{"formula": "Pb3CdSnTe5", "sg": "R3m, no. 160", "case": "R3m ordered phase, 21% dissimilar pairs", "xc": "PBEsol", "energy relative to the R3m ordering with 29% unlike pairs [meV per atom]": 1.488}
{"formula": "Al5P2AsSb2", "sg": "R3m", "case": "R3m order with 43% unlike pairs", "xc": "r2SCAN", "energy relative to the R3m ordering with 29% unlike pairs [meV per atom]": 1.725}
{"formula": "Hg4Zn3Te7", "sg": "R3m, no. 160", "case": "R3m ordered phase, 43% dissimilar pairs", "xc": "PBEsol", "energy relative to the R3m ordering with 29% unlike pairs [meV per atom]": -0.241}
{"formula": "In7P4As3", "sg": "R3m, no. 160", "case": "R3m ordered phase, 14% dissimilar pairs", "xc": "revPBE0", "remark": "doubtful: it includes the strain energy of another functional's geometry", "energy relative to the R3m ordering with 29% unlike pairs [meV per atom]": -0.077}